HfCu2Zn (P4/mmm), on the lattice of TiCu2Zn / MACE-MPA-0 (machine-learned potential) (remark: doubtful: it relaxed to a cell whose proportions differ from the given one's by over 8%) / lowest zone-centre optic mode frequency (negative when imaginary) 100.7 cm⁻¹